PET-OMAD-S (machine-learned potential) run on HfTi2CN2 (P3m1) finished: formation energy = -1.63 eV/atom
DFT-LDA run on TeSe₃ (Fmmm) (remark: doubtful: it includes the strain energy of another functional's geometry) finished: formation energy = 0.10 eV/atom
GGA-PBE run on Zn₃CuO₄ (Cm) finished: formation energy = -1.15 eV/atom
GGA-PBE run on Zn₂RbBO₃F₂ (R32) finished: formation energy = -2.18 eV/atom
GGA-PBEsol run on Cd6S3Se2Te (Cm) finished: formation energy = -0.54 eV/atom
r²SCAN run on Sn₂Hf₂PI (P4mm) finished: formation energy = -0.35 eV/atom
GGA-PBEsol run on Zn₃Ni₄Si₃ (Pm) finished: formation energy = -0.42 eV/atom
LAK run on FeTlO₃ (R3̄c), in the ferromagnetic phase (remark: doubtful: it includes the strain energy of another functional's geometry) finished: formation energy = -1.20 eV/atom
GGA-PBEsol run on Mo₃Ta₂C₅ (P6̄m2) finished: formation energy = -0.24 eV/atom
GGA-PBE run on Ga₂FeTe₄ (P4̄2m) finished: formation energy = -0.19 eV/atom
GGA-PBE run on Bi2FeAlO6 (Amm2) (remark: not the ground state; doubtful: it includes the strain energy of another functional's geometry) finished: formation energy = -1.56 eV/atom
SevenNet-0 (machine-learned potential) run on Al₂GaLuO₆ (R3) finished: formation energy = -2.87 eV/atom
GGA-PBE run on CaF2-type NiSi₂ finished: formation energy = -0.34 eV/atom [experiment: formation enthalpy -94.2 kJ/mol (298 K)]
MACE-MPA-0+D3(BJ) (machine-learned potential) run on Al₂GaInN₄ (Pmm2) finished: formation energy = -0.91 eV/atom
GGA-PBEsol run on SnSc₂BaO₆ (P4/mmm) finished: formation energy = -2.43 eV/atom
vdW-DF run on WTiSe3Te (P3m1) (remark: doubtful: it includes the strain energy of another functional's geometry) finished: formation energy = -0.51 eV/atom